Compound, Symmetry, Case, Theory, Density of states N(E) averaged over approximately EF ± 0.2 eV [states/eV per atom]
WGe, P213, "(001) surface, 7.5 Å film", DFT (PBE), 0.534